HSE06 run on SrWO4 (C2/c), V substituting for Sr, 1 in 4 finished: energy of substitution = 3.51 eV
BEEF-vdW run on monoclinic Ru2NiAgAl6 (C2), Zn on the Al site (ZnAl) (site 4 of 6), sublattice concentration 1/18 (remark: doubtful: it includes the strain energy of another functional's geometry) finished: energy of substitution = 0.73 eV
r2SCAN-L run on triclinic ZnGa2SSe3 (P1), Hg on the Zn site (HgZn), sublattice concentration 1/5 (remark: doubtful: it includes the strain energy of another functional's geometry) finished: energy of substitution = 1.33 eV
r²SCAN run on rhombohedral Sr2Rh3Sn (R-3m), Pb on the Sn site (PbSn), sublattice concentration 1/4 finished: energy of substitution = 0.78 eV
r2SCAN+D3(BJ) run on tetragonal Mg3Cd3Zn2S8 (P-4), Ag on the Mg site (AgMg) (site 1 of 2), sublattice concentration 1/6 finished: energy of substitution = 3.98 eV
HSE06 run on cubic TiRuRhAl (F-43m), Ga on the Al site (GaAl), sublattice concentration 1/8 finished: energy of substitution = 0.61 eV
HSE06 run on Rb2CdGe (Cmcm), Bi substituting for Ge, 1 in 8 (remark: doubtful) finished: energy of substitution = -0.65 eV
r2SCAN+SOC run on rhombohedral Cr3GaN (R-3m), Si on the Ga site (SiGa), sublattice concentration 1/7 finished: energy of substitution = -0.28 eV